{"compound": "monoclinic SnGeTe₂", "space_group": "Cm, monoclinic", "system": "(010)-oriented surface, 4.3 Å film", "method": "PET-OMat-S (machine-learned potential)", "surface energy per unit area [J/m^2]": 0.2}
{"compound": "rhombohedral ZrTiN₂", "space_group": "R3̄m, rhombohedral", "system": "(101̄0)-oriented surface, 4.5 Å film", "method": "PET-MAD-S 1.6 (machine-learned potential)", "surface energy per unit area [J/m^2]": 2.8}
{"compound": "tetragonal ThRu₂Ge₂", "space_group": "I4/mmm, tetragonal", "system": "(100)-oriented surface, 8.5 Å film", "method": "MACE-MPA-0 (machine-learned potential)", "surface energy per unit area [J/m^2]": 1.6}
{"compound": "FeCoNi", "space_group": "Imm2", "system": "(010) surface, 5.3 Å film", "method": "MEAM (force field)", "surface energy per unit area [J/m^2]": 2.2}
{"compound": "hexagonal Mg₃Au", "space_group": "P6₃/mmc, hexagonal", "system": "(0001)-oriented surface, 17.2 Å film", "method": "EAM (force field)", "surface energy per unit area [J/m^2]": 0.3}
{"compound": "NaCl-type SnAs", "system": "(110)-oriented surface, 12.1 Å film", "method": "GGA-PBE", "remark": "doubtful: it includes the strain energy of another functional's geometry", "surface energy per unit area [J/m^2]": 0.4}
{"compound": "1T-NiTe2", "space_group": "P-3m1", "system": "(10-10) surface, 13.3 Å film", "method": "PET-OMat-S (machine-learned potential)", "surface energy per unit area [J/m^2]": 0.4}
{"compound": "Cs2ZrPAs", "space_group": "Immm", "system": "(010) surface, 10.7 Å film", "method": "GGA-PBE", "surface energy per unit area [J/m^2]": 0.2}
{"compound": "TiO2", "space_group": "Pnma", "system": "(001) surface, 18.1 Å film", "method": "MACE-MPA-0+D3(BJ) (machine-learned potential)", "remark": "doubtful", "surface energy per unit area [J/m^2]": 1.0, "measured": "TiO2 (rutile, P42/mnm): mean surface energy = 2.2 J/m² (anhydrous surface)"}
{"compound": "t-Te", "system": "(0001)-oriented surface, 11.9 Å film", "method": "GGA-PBEsol", "remark": "doubtful: it includes the strain energy of another functional's geometry", "surface energy per unit area [J/m^2]": 0.4}
{"compound": "cubic AlN", "space_group": "F4̄3m, cubic", "system": "(110)-oriented surface, 18.5 Å film", "method": "r²SCAN", "remark": "doubtful: it includes the strain energy of another functional's geometry", "surface energy per unit area [J/m^2]": 2.6}
{"compound": "Fe2P-type Pt₂Ge", "system": "(101̄0)-oriented surface, 17.7 Å film", "method": "GGA-PBEsol", "remark": "doubtful: it includes the strain energy of another functional's geometry", "surface energy per unit area [J/m^2]": 1.6}